Formula & Case & Functional & Remark & ¹⁷O quadrupole coupling constant (C_Q) [MHz] \\
\hline
amorphous InGaZnO$_{4}$ generated with a cooling rate of 3 K/ps & O atom (bonded to 1 In and 3 Zn at 1.96 to 2.20 Å), quenched structure 7, no defects & HSE06 on r2SCAN geometries & such values missed their lab check; a learned potential made the glass & -2.15 \\